compound  case  theory  remark  result
4H-SiC  F–C complex (F_C–C_Si), global-minimum configuration found for each charge state  DFT-HSE06  a charge isn't stable at this strain; not checked against measurements  defect level E(+2/+1) − E_v, (001) biaxial strain of -2% 1.667 eV
GaN  Pd dopant on a Ga site (Pd_Ga), global-minimum configuration found for each charge state  DFT-HSE06  a doubtful electronic state; it may have changed its form; not checked against measurements  defect level E(0/-1) − E_v, (001) biaxial strain of -2% 1.948 eV
baddeleyite-type HfO2  H–Ti complex (H_i–Ti_Hf), global-minimum configuration found for each charge state  DFT-HSE06  the pair may not be bound; the supercell may bias an open shell's anisotropy; it may have changed its form; not checked against measurements  defect level E(0/-2) − E_v, (001) biaxial strain of -2% 4.464 eV